| formula | space group | case | functional | result |
|---|---|---|---|---|
| CaTa4O11 | P6322 | Hf substituting for Ta (site 2 of 2), 1 in 8 | r2SCAN meta-GGA | total spin moment ms of the cell 1 μ_B; maximum site-projected spin moment 0.408 μ_B |
| rhombohedral MnCr2SnO6 | No. 146 | iron substitutional on chromium (FeCr) (site 2 of 2), on 1 of 8 sublattice sites | WC | total spin moment ms of the cell 6 μ_B; maximum site-projected spin moment 4.331 μ_B |
| monoclinic LiBaGaP2 (100) | No. 12 | 10.8 Å slab | HSE06 hybrid DFT | ionisation energy 3.68 eV |
| rhombohedral CaAlGaB2O7 | No. 161 | - | DFT (PBEsol) | average electron effective mass 0.57 m_0 |
| tetragonal Pt2Ni (001) | No. 139 | 22.0 Å slab | DFT (PBEsol) | average distance from each atom to its closest neighbor 2.580 angstrom; slab thickness d between the centres of the outermost atoms 19.94 angstrom; minimum distance between any two atoms 2.559 angstrom |
| rhombohedral Y7RuI12 | No. 148 | zirconium substitutional on yttrium (ZrY) (6-fold site), on 1 of 14 sublattice sites | HSE12s | total spin moment ms of the cell 6.919 μ_B; maximum site-projected spin moment 1.638 μ_B |
| trigonal Au3In4Bi3 | No. 156 | copper substitutional on gold (CuAu) (next to 3 Au and 4 In), on 1 of 9 sublattice sites | r2SCAN meta-GGA | a-axis length 4.490 angstrom; c lattice constant 15.29 angstrom; mean distance between the dopant and its 7 nearest neighbours 2.671 angstrom; relative variation of the volume per atom -1.252 % |
| tetragonal Co2AuCuN | No. 123 | - | HSE06 hybrid DFT | maximum site-projected spin moment 1.829 μ_B |
| tetragonal CoPtCu (100) | No. 107 | 6.7 Å slab | HSE06 hybrid DFT | theoretical band gap 0.00 eV |
| tetragonal WFePd6 | No. 123 | copper substitutional on iron (CuFe), on 1 of 4 sublattice sites | r²SCAN+rVV10 | substitutional energy -0.58 eV |
| tetragonal IrCo2Ni2Al5 (110) | No. 99 | 8.2 Å slab | r²SCAN+rVV10 | work function Φ 4.97 eV |
| trigonal Y3Sb2Te | No. 164 | - | PET-OMat-S (machine-learned potential) | frequency of the lowest Γ-point optical mode (negative values denote imaginary frequencies) 75.28 cm⁻¹ |